Computed values

r2SCAN shifted to the HSE06 gap predicts that Na3Ca2PuO6 in C2/m, No. 12 has a long-wavelength index of refraction of 1.82, a clamped-ion dielectric permittivity ε(∞) of 3.32, a refractive index at 589 nm of 1.86, a birefringence in the long-wavelength limit of 0.076, a Δn at 589 nm of 0.083 and an Abbe number V_d of 33.

r2SCAN predicts that Nb6RhC4 in Cmcm has a width of the energy range where the principal components of Re ε differ in sign of 0.00 eV and an average interband dielectric loss factor ε″ over the 800–2500 nm band of 50.

r2SCAN gives Li3YBi2 in P-3m1, No. 164 a ΔE_f of -0.81 eV per atom.

r2SCAN gives La4NiCu3 in Pm, No. 6 a number of electrons in occupied 5d states per La atom of 2.4, an occupied La 5d band center relative to the Fermi level of -1.69 eV, a number of electrons in occupied 4f states per La atom of 0.2, an occupied La 4f band center relative to the Fermi level of -1.52 eV, a number of electrons in occupied 3d states per Ni atom of 8.9 and an occupied Ni 3d band center relative to the Fermi level of -1.68 eV.

r2SCAN gives MnIr3 in I4/mmm, No. 139 a B/G of 1.72, a longitudinal sound velocity of 5.22 km s⁻¹, a transverse speed of sound of 2.98 km s⁻¹, a v_m of 3.32 km s⁻¹, a T_Debye of 410 K and a κ_ph,min of 1.1 W m⁻¹ K⁻¹.

r2SCAN+U+rVV10 gives KSrFeBr5 in C2/c, No. 15 an average volume per atom of 35.6 A^3/atom.

r2SCAN+rVV10 gives CsPbHoCl6 in P312, No. 149 a V_zz(Cl) of -3.93 ×10²¹ V/m², a Cl quadrupolar asymmetry parameter η_Q of 0.66, a Cl quadrupolar coupling magnitude of 7.77 MHz and a position of the highest-frequency peak in the chlorine NQR spectrum of 4.16 MHz.

r2SCAN gives Sr2IrZn7 in P-4m2, No. 115 an average volume per atom of 19.5 A^3/atom.